Computed values

gas-phase abstraction Ti(CH3CH(CH3)O)4 + CH3 → Ti(CH3CH(CH2)O)(CH3CH(CH3)O)3 + CH4
functional: PW6B95-D3(BJ)//ωB97X-D3(BJ)
remark: the same calculation in ωB97M-V missed its lab check on transition metals' reaction enthalpies
heat of reaction ΔH at 298 K: -11.0 kJ/mol

wurtzite AlN [P63mc], Be on Al's site next to Ca on Al's site, in its lowest form at each charge
functional: DD-r²SCAN
remark: not checked against measurements
trap level Et − Ev (0/-): 1.25 eV
pressure coefficient of ε(0/-1) − EV: 9 meV/GPa
pressure derivative of the (0/-1) level depth below the conduction-band minimum: 35 meV/GPa

ordered AlSb0.5As0.5 [P-4m2], C atom occupying a Sb lattice site, alloy with ordered site occupancies, growth conditions best suited to forming the defect, μ_C − μ_C(elemental) = 0 eV, μ_Sb − μ_Sb(elemental) = -0.09 eV
functional: r²SCAN+rVV10 with HSE06 band edges
remark: not checked against measurements
energy of formation for net charge -1 with the electron chemical potential at the VBM: 1.93 eV
formation energy ΔEf with the Fermi level at the center of the bandgap: 1.26 eV

α-quartz GeO2 [P3121], Mg on Ge's site, charge -1, spin 1/2, about C2 symmetry, nucleus: Mg with 4 O at 1.87 to 1.97 Å, part of the defect, 1.96 Å from the atom with the most spin
functional: r²SCAN on HSE06 geometries
²⁵Mg nuclear quadrupole coupling constant: 14.4 MHz
spin density integrated over the atom's Voronoi cell: -0.009 electrons